PBEsol+U, on the structure from r²SCAN+U gives the dysprosium vanadium oxide Dy$_2$VO$_5$ [Pnma] an electronic permittivity of 4.63.
DFT-r2SCAN predicts that the rubidium copper tantalum selenide RbCu$_2$TaSe$_4$ [Ama2] has an electronic permittivity of 5.45.
HSE06, on the structure from r²SCAN+U predicts that the potassium sodium manganese oxide K$_2$NaMnO$_4$ [Fddd] has an electronic permittivity of 2.79.
HSE06, on the structure from r²SCAN predicts that inverse trirutile Cr$_2$WO$_6$ [P4$_2$/mnm] has an electronic permittivity of 5.65.
HSE06, on the structure from r²SCAN+U predicts that the hafnium molybdenum oxide HfMoO$_4$ [Cmmm] has an electronic permittivity of 5.33.
HSE06, on the structure from r²SCAN+U predicts that orthorhombic dysprosium ferrite has an electronic permittivity of 4.98.
DFT-r2SCAN gives Mg3Hg2Se5 [I-4m2] an electronic permittivity of 6.31.
r²SCANh predicts that Ti3SnO8 [P2/m] has an electronic permittivity of 5.58, a lowest optical vibration at Γ of -49 cm⁻¹ and a highest vibration at Γ, with the longitudinal shift of 827 cm⁻¹.
r²SCANh predicts that the lanthanum tantalum oxide LaTa$_3$O$_9$ [Pnma] has an electronic permittivity of 4.87, a lowest optical vibration at Γ of 14 cm⁻¹ and a highest vibration at Γ, with the longitudinal shift of 920 cm⁻¹.
PBE0 predicts that CsAsF4 [P21] has an electronic permittivity of 2.04, a lowest optical vibration at Γ of 26 cm⁻¹ and a highest vibration at Γ, with the longitudinal shift of 667 cm⁻¹.
r²SCANh predicts that the calcium bismuth tantalum oxide CaBiTaO$_5$ [P2$_1$/c] has an electronic permittivity of 4.94, a lowest optical vibration at Γ of -118 cm⁻¹ and a highest vibration at Γ, with the longitudinal shift of 865 cm⁻¹.
DFT-r2SCAN gives NaAg3O2 [Ibam] an electronic permittivity of 6.05, a lowest optical vibration at Γ of 23 cm⁻¹ and a highest vibration at Γ, with the longitudinal shift of 543 cm⁻¹.
B3LYP predicts that CuAlSeS [I2$_1$2$_1$2$_1$] has an electronic permittivity of 5.70, a lowest optical vibration at Γ of 70 cm⁻¹ and a highest vibration at Γ, with the longitudinal shift of 445 cm⁻¹.
PBEsol+U, on the structure from r²SCAN+U predicts that BiCu7O12 [Im-3] has an electronic permittivity of 42.57.
r²SCANh predicts that W$_2$Sb$_2$O$_9$ [Pbcn] has an electronic permittivity of 5.05, a lowest optical vibration at Γ of -30 cm⁻¹ and a highest vibration at Γ, with the longitudinal shift of 1050 cm⁻¹.
HSEsol gives zircon-type lutetium(III) phosphate an electronic permittivity of 3.09, a lowest optical vibration at Γ of 122 cm⁻¹ and a highest vibration at Γ, with the longitudinal shift of 1226 cm⁻¹.